crystal & symmetry & method & volume [Å³ per atom] \\
\hline
τ-MnAl & P4/mmm, #123 & r2SCAN & 14.0 \\